First-principles data

| Formula | Functional | Change in zero-point energy upon adsorption [eV] | Bader charge on the adsorbate (net) [e] | Change in work function due to adsorption of one adsorbate per 1.12 nm² [eV] | Largest harmonic frequency of the adsorbed species [1/cm] |
|---|---|---|---|---|---|
| CH₂CHCCH adsorbed on the Mo(110) surface | rev-vdW-DF2 | -0.01 | -1.53 | -0.46 | 3046 |